First-principles data

| crystal | symmetry | system | functional | remark | result |
|---|---|---|---|---|---|
| Si: the Si(001) surface with 1 B, 1 P and 1 H added, and 1 Si removed, structure 25a201 | - | - | r2SCAN meta-GGA | - | energy from the start -1.45 eV |
| InAs under +1.7% strain | - | - | golden rule on k·p from HSE with spin-orbit coupling, exact exchange interpolated by composition | - | radiative coefficient B 0.398 10⁻¹⁰ cm³/s |
| BaSc4Au3Sb | P4/nmm | - | r2SCAN meta-GGA | - | energy of formation -0.90 eV/atom |
| 10 nm layer of Ga₁₉In₁₇N₃₆:Sr | - | - | VASP (PBE+U) | - | level above the valence edge 0.7518 eV; barrier to electron capture 0.141 eV; log10 of the SRH lifetime -8.40 s; internal quantum efficiency at 1000 A/cm² 26.8 % |
| Sn₅BeIr₆B | P-6 | - | r2SCAN meta-GGA | - | volume 16.8 Å³/atom |
| 1.4 um InP (dopant conc. 2E+16 cm-3) | - | - | DFT (PBEsol) | - | energy above the binaries 0.0 meV per atom |
| PbCaCl₆ | P312 | - | r2SCAN+rVV10 | - | volume 29.4 Å³/atom |
| V2BC | Cmcm | (010) surface | r2SCAN+rVV10 | - | surface energy 2.57 J/m2 |
| CuRa | R-3m | - | optB86b-vdW | - | volume 36.1 Å³/atom |
| TaIrO₄ | P2₁2₁2 | - | r2SCAN meta-GGA | - | energy of formation -2.05 eV/atom |
| CdS on GaAs at +2.5% strain, anion first, with Ga–Te pairs | - | - | Our DFT code (r2SCAN) | positive if it keeps its carrier in the second material | valence band offset 0.981 eV; conduction band offset 0.0740 eV |
| VAlSr₂O₆ | Fm-3m | - | r2SCAN+rVV10 | - | net moment 0.00 μB/atom |